Simulation summary

MnKBr5 (space group P-1) | r²SCAN+U+rVV10 | effective density of states at the valence band edge at room temperature: 2.7e+20 per cm³ | VB1–VB2 splitting in the spin channel of the VBM: 0.00 eV | energy distance to the opposite-spin VBM: 0.01 eV
PuRb2Cs3O6 (space group C2/m) | r²SCAN | effective density of states at the valence band edge at room temperature: 2.1e+20 per cm³ | VB1–VB2 splitting in the spin channel of the VBM: 0.01 eV | energy distance to the opposite-spin VBM: 0.05 eV